KSn₃Br₇ in C2/m, no. 12, 119Sn Mössbauer spectrum | r2SCAN+rVV10 | mean isomer shift δ with respect to CaSnO₃ or SnO₂ 4.21 mm/s
TaPd₁₂Sn₃ in P4/mmm, no. 123, 119Sn Mössbauer spectrum | r2SCAN | mean isomer shift δ with respect to CaSnO₃ or SnO₂ 1.67 mm/s
Rb₂Sn₂SbAs in P3m1, no. 156, 119Sn Mössbauer spectrum | r2SCAN+rVV10 | mean isomer shift δ with respect to CaSnO₃ or SnO₂ 2.42 mm/s
Ti₃Nb₃Sn₂ in Pmm2, no. 25, 119Sn Mössbauer spectrum | r2SCAN | mean isomer shift δ with respect to CaSnO₃ or SnO₂ 1.44 mm/s